When the etch step (*CH2)(*O)2SiF + HF(g) + H2O(g) → (*CH2)(*O)SiF2 + *OH + H2O(g) (HF breaking the Si-O back bond, with H2O as the proton's relay; CH2 in place of one of the site's O neighbours) on α-cristobalite SiO2 cut along the (101) plane and hydroxylated to 4.9 Q³ Si–OH groups per nm² (supercell cross-section 1.63 nm²) is calculated with r2SCAN+rVV10 (remark: this method missed its lab check on barriers), the energy barrier from the adsorbed reactants to the transition state is 1.32 eV, the barrier height relative to the separated reactants is 0.01 eV and the E(TS) − E(adsorbed products) is 0.44 eV.

When the reaction Br* + H* → HBr(g) (recombinative desorption) at facing atoms of two dimer rows (Si-Br and Si-H) on otherwise uncovered silicon (001) surface with 2×1 periodicity (periodic surface cell, 2.36 nm²) is calculated with r2SCAN+rVV10 (remark: this method missed its lab check on barriers; a spin crossing wasn't calculated; a state with two lone dangling bonds may have a lower, spin-polarized form; no saddle was found), the reaction barrier is 2.82 eV.